gaseous Sn(NH2)3, name: triamidotin | G0W0@ωB97X-D3(BJ)//ωB97X-D3(BJ) (remark: not checked against measurements) | binding energy of occupied level 1, counted from the highest, with levels of like energy grouped 7.7 eV | binding energy of occupied level 2, counted from the highest, with levels of like energy grouped 9.3 eV | binding energy of occupied level 3, counted from the highest, with levels of like energy grouped 10.0 eV | binding energy of occupied level 4, counted from the highest, with levels of like energy grouped 10.2 eV | binding energy of occupied level 5, counted from the highest, with levels of like energy grouped 10.9 eV | binding energy of occupied level 6, counted from the highest, with levels of like energy grouped 12.6 eV
interstitial Si near the interface of HfO2/SiO2 on Si(001), 2.5 Å into the amorphous HfO2 from interface 2, the first interface of SiO2 with HfO2, bonded to 1 Hf + 3 O at charge +2, bonded to 1 Hf + 3 O at charge 0, Fermi level at the VBM of Si, against Si | DFT-r2SCAN (remark: one site in one model; not converged with the cell's size; not checked against measurements) | formation energy of the 0 charge state 2.21 eV